DFT results

[HSE06 on r²SCAN geometries] underdense amorphous InGaZnO4 of density 5.53 g/cm³, O atom (bonded to 1 In, 1 Ga and 1 Zn at 1.82 to 2.12 Å), undefected host, quenched structure no. 1 (remark: such values missed their lab check; a learned potential made the glass): ¹⁷O NMR quadrupolar coupling parameter C_Q = 5.03 MHz